{"formula": "ZrMoS4", "sg": "Cm", "xc": "rVV10", "min. optical phonon freq. at Γ (imag. as negative) [1/cm]": 102.0}
{"formula": "HfTa2WO10", "sg": "P4mm", "xc": "HSE", "min. optical phonon freq. at Γ (imag. as negative) [1/cm]": 53.03}
{"formula": "Mo3Ni", "sg": "Pm-3n", "xc": "SOGGA", "min. optical phonon freq. at Γ (imag. as negative) [1/cm]": 118.2}
{"formula": "Zr2Ga", "sg": "I4/mcm", "xc": "HSE", "min. optical phonon freq. at Γ (imag. as negative) [1/cm]": 88.79}
{"formula": "chalcopyrite magnesium silicon arsenide", "sg": "I4̄2d", "case": "-3% equibiaxial strain in (001)", "xc": "GGA-PBEsol", "min. optical phonon freq. at Γ (imag. as negative) [1/cm]": 64.30}
{"formula": "In₃GaS₄", "sg": "R3m", "case": "constrained to the In₃GaSe₄ lattice", "xc": "r2SCAN+D3(BJ)", "min. optical phonon freq. at Γ (imag. as negative) [1/cm]": 12.64}
{"formula": "CuGa₂AsS₂", "sg": "I4̄m2", "case": "+2% [100] uniaxial strain", "xc": "r²SCAN", "min. optical phonon freq. at Γ (imag. as negative) [1/cm]": 72.12}
{"formula": "SnTiGe₂Te₂", "sg": "P4mm", "case": "uniaxially strained by +2.4% along [001], zero transverse strain", "xc": "GGA-PBEsol", "min. optical phonon freq. at Γ (imag. as negative) [1/cm]": 33.98}
{"formula": "ZrNbSi", "sg": "Ima2", "xc": "GGA-PBEsol", "min. optical phonon freq. at Γ (imag. as negative) [1/cm]": 142.9, "electron-phonon coupling constant λ": 0.363, "electronic MFP λe (T = 300 K) [nm]": 5.518}
{"formula": "HfMnAu₄", "sg": "P4/mmm", "case": "pressure: 8 GPa", "xc": "MACE-MPA-0 (machine-learned potential)", "min. optical phonon freq. at Γ (imag. as negative) [1/cm]": 65.73}
{"formula": "Ga4SbAs3", "sg": "P-43m", "xc": "GGA-PBEsol", "min. optical phonon freq. at Γ (imag. as negative) [1/cm]": 67.62, "lattice thermal conductivity (κxx + κyy + κzz)/3 at 300 K [W/(m K)]": 23.21, "direction-averaged lattice contribution to the thermal conductivity at 300 K with every element isotopically pure [W/(m K)]": 23.64}
{"formula": "calcium dioxide", "sg": "C2/c", "case": "-4.5% equibiaxial strain in (001)", "xc": "GGA-PBEsol", "min. optical phonon freq. at Γ (imag. as negative) [1/cm]": 172.5, "lattice thermal conductivity (κxx + κyy + κzz)/3 at 300 K [W/(m K)]": 15.84, "direction-averaged lattice contribution to the thermal conductivity at 300 K with every element isotopically pure [W/(m K)]": 16.04}
{"formula": "Fe₂Co₂PtNi", "sg": "P4/mmm", "xc": "HSE", "min. optical phonon freq. at Γ (imag. as negative) [1/cm]": 108.7}
{"formula": "LiGaSeS", "sg": "I2₁2₁2₁", "case": "+0.75% equibiaxial strain in (001)", "xc": "GGA-PBEsol", "min. optical phonon freq. at Γ (imag. as negative) [1/cm]": 83.72, "average electronic part of the relative permittivity": 5.534, "direction-averaged n(0)": 2.352}
{"formula": "TaBTe", "sg": "R3̄m", "xc": "rVV10", "min. optical phonon freq. at Γ (imag. as negative) [1/cm]": 72.55}
{"formula": "SrSnS2", "sg": "Cm", "xc": "GGA-PBEsol", "min. optical phonon freq. at Γ (imag. as negative) [1/cm]": -33.56}
{"formula": "CdZnS₂", "sg": "P3m1", "xc": "GGA-PBEsol", "min. optical phonon freq. at Γ (imag. as negative) [1/cm]": 28.91, "lattice thermal conductivity (κxx + κyy + κzz)/3 at 300 K [W/(m K)]": 7.152, "lattice thermal conductivity perpendicular to the c axis at 300 K [W/(m K)]": 8.040, "direction-averaged lattice contribution to the thermal conductivity at 300 K with every element isotopically pure [W/(m K)]": 7.397}
{"formula": "Al₂SiTe", "sg": "I4̄2d", "xc": "DFT-LDA", "min. optical phonon freq. at Γ (imag. as negative) [1/cm]": 69.99}
{"formula": "chalcopyrite ZnSiSb₂", "case": "-0.5% equibiaxial strain in (100)", "xc": "GGA-PBEsol", "min. optical phonon freq. at Γ (imag. as negative) [1/cm]": 51.86}
{"formula": "LuTiAl₆", "sg": "P6̄m2", "xc": "GGA-PBEsol", "min. optical phonon freq. at Γ (imag. as negative) [1/cm]": 119.8, "phonon resistivity ρph perpendicular to c at T = 300 K [μΩ·cm]": 38.98, "ρph(300 K) along c [μΩ·cm]": 51.74, "electron-phonon coupling constant λ": 0.415, "electronic MFP λe (T = 300 K) [nm]": 4.820}
{"formula": "plattnerite (plumbic oxide)", "case": "+1.2% equibiaxial strain in (100)", "xc": "vdW-DF3-opt1", "min. optical phonon freq. at Γ (imag. as negative) [1/cm]": 83.82}
{"formula": "Ag₅Al", "sg": "P4/mmm", "case": "pressure: 1.5 GPa", "xc": "PET-MAD-S 1.6 (machine-learned potential)", "min. optical phonon freq. at Γ (imag. as negative) [1/cm]": 62.33}
{"formula": "vanadium tetraphosphide", "sg": "C2/m", "xc": "GGA-PBEsol", "min. optical phonon freq. at Γ (imag. as negative) [1/cm]": 167.5, "electron-phonon coupling constant λ": 0.175, "electronic MFP λe (T = 300 K) [nm]": 15.87}
{"formula": "PdPtAgGa", "sg": "I4/mmm", "case": "+2% equibiaxial strain in (001)", "xc": "r²SCAN", "min. optical phonon freq. at Γ (imag. as negative) [1/cm]": 76.74}